{"compound": "bare CoSi2(111), ending in a Si-Co-Si trilayer", "system": "surface Co atom (bonded to 6 Si, and to N of the adsorbate; 0.5 Å below the adsorbate-free surface's top heavy atom; one of 2 alike) beside reacted NF3 (split into N (on Co and Si) and 3 × F (on Si)), coverage 0.91 per nm²", "method": "PBEsol ΔSCF on r2SCAN+rVV10 geometries", "remark": "its lab check passed, but had no case like this; other products may be lower", "Co 2p3/2 binding energy shift relative to the substrate peak [eV]": -0.35}
{"compound": "pristine Co(0001)", "system": "surface Co atom (bonded to 9 Co, and to O of the adsorbate; 0.1 Å above the adsorbate-free surface's top heavy atom; one of 2 alike) beside intact adsorbed acetic acid, θ = 1.19 nm⁻²", "method": "r2SCAN ΔSCF on r2SCAN+rVV10 geometries", "remark": "about the mean of a spin-split line", "Co 2p3/2 binding energy shift relative to the substrate peak [eV]": -0.16, "initial-state Co 2p3/2 chemical shift referenced to the substrate signal [eV]": -0.20, "core-hole screening contribution to the Co 2p3/2 BE shift relative to the substrate signal [eV]": 0.04}
{"compound": "a-Al2O3 functionalized with OH at 7.2 groups/nm²", "system": "Co atom (bonded to 7 C) of intact adsorbed CoCp(CO)2, θ = 0.90 nm⁻²", "method": "HSE06 ΔSCF on r2SCAN+rVV10 geometries", "remark": "not checked against measurements; one small patch, and a learned potential made the glass; the surface is metastable, as it has a lower form; less sure for a transition metal in a compound", "core-level Co 2p3/2 binding-energy shift (relative to Co bonded to 7 C in gaseous CoCp(CO)2) [eV]": 0.16}
{"compound": "amorphous SiO2 bearing 4.1 silicon-bound CH3 groups per square nanometer", "system": "Co atom (in a molecule with no bond to the surface; bonded to 5 C and Co; one of 2 alike) of intact adsorbed dicobalt hexacarbonyl tert-butylacetylene, θ = 0.69 nm⁻²", "method": "HSE06 ΔSCF on r2SCAN+rVV10 geometries", "remark": "not checked against measurements; one small patch, and a learned potential made the glass; less sure for a transition metal in a compound", "core-level Co 2p3/2 binding-energy shift (relative to Co bonded to 5 C and Co in gaseous CCTBA) [eV]": -0.91}
{"compound": "pristine Cu(111)", "system": "Co atom (bonded to 7 C, and to Cu of the surface) of intact adsorbed CoCp(CO)2, θ = 1.14 nm⁻²", "method": "r2SCAN ΔSCF on r2SCAN+rVV10 geometries", "remark": "not checked against measurements; less sure for a transition metal in a compound", "core-level Co 2p3/2 binding-energy shift (relative to Co bonded to 7 C in gaseous CoCp(CO)2, after adding the adsorbate-free surface's work function) [eV]": -2.53, "initial-state part of the Co 2p3/2 shift (relative to Co bonded to 7 C in gaseous CoCp(CO)2, after adding the adsorbate-free surface's work function) [eV]": 0.87, "final-state (screening) part of the Co 2p3/2 shift (relative to Co bonded to 7 C in gaseous CoCp(CO)2, after adding the adsorbate-free surface's work function) [eV]": -3.40}
{"compound": "Ir(111)-(2×2) with 0.25 ML of O in fcc sites", "system": "Co atom (bonded to H, 5 C and Co) of intact adsorbed dicobalt hexacarbonyl tert-butylacetylene, θ = 0.98 nm⁻²", "method": "PBEsol ΔSCF on r2SCAN+rVV10 geometries", "remark": "not checked against measurements; at best metastable, as a reacted form is lower; less sure for a transition metal in a compound", "core-level Co 2p3/2 binding-energy shift (relative to Co bonded to 5 C and Co in gaseous CCTBA, after adding the adsorbate-free surface's work function) [eV]": -0.77}